DFT results

We ran BLYP on Sc3In4GaBAl3N12 [P3] (remark: doubtful: it includes the strain energy of another functional's geometry) and found that its Sc3Ga5BAl3N12–Sc3In5BAl3N12 mixing energy (P31m endmembers as reference) is -4.582 meV/atom.